First-principles data

We ran r²SCAN on Cu2FeS3 (100) (Imm2, No. 44) (slab: large) and found that its hydrogen adsorption energy calculated with the r²SCAN functional is -0.09 eV, its DFT-r2SCAN OH adsorption energy is 0.84 eV and its r²SCAN adsorption energy difference ΔE_H − ΔE_OH is -0.94 eV. We ran r²SCAN on the (001) surface of Ti2TaC3 (C2/m) (slab: large) and found that its hydrogen adsorption energy calculated with the r²SCAN functional is 0.38 eV. When CuAsTe (010) (Pnma, No. 62) (slab: large) is calculated with r²SCAN, the hydrogen adsorption energy calculated with the r²SCAN functional is -0.28 eV, the chlorine adsorption energy calculated with the r²SCAN functional is -0.41 eV and the r²SCAN adsorption energy difference ΔE_H* − ΔE_Cl* is 0.13 eV. When the (001) surface of LiMnAl2 (P4/mmm) (slab: large) is calculated with r²SCAN, the hydrogen adsorption energy calculated with the r²SCAN functional is -0.45 eV, the nitrogen adsorption energy calculated with the r²SCAN functional is -1.24 eV and the r²SCAN adsorption energy difference ΔE_H* − ΔE_N* is 0.79 eV. When Cu2InGaPb4 (100) (Ima2, No. 46) (slab: large) is calculated with r²SCAN, the hydrogen adsorption energy calculated with the r²SCAN functional is 0.74 eV. We ran r²SCAN on Cu3Ga (P6_3/mmc, No. 194) (slab: large) and found that its hydrogen adsorption energy calculated with the r²SCAN functional is -0.27 eV, its sulfur adsorption energy calculated with the r²SCAN functional is -1.02 eV and its r²SCAN adsorption energy difference ΔE_H* − ΔE_S* is 0.75 eV. We ran r²SCAN on V3Ni9Cu3Zn (001) (P2_1/m, No. 11) (slab: large) and found that its hydrogen adsorption energy calculated with the r²SCAN functional is -0.54 eV, its sulfur adsorption energy calculated with the r²SCAN functional is -1.30 eV and its r²SCAN adsorption energy difference ΔE_H* − ΔE_S* is 0.76 eV. When Co2NiGe3 (100) (C2/m, No. 12) is calculated with r²SCAN, the hydrogen adsorption energy calculated with the r²SCAN functional is -0.78 eV, the chlorine adsorption energy calculated with the r²SCAN functional is -1.25 eV and the r²SCAN adsorption energy difference ΔE_H* − ΔE_Cl* is 0.47 eV.